Calculated properties

TlBa2AgTe4 (No. 121) by r²SCAN, of the electrons alone → refractive index 3.169, birefringence 0.391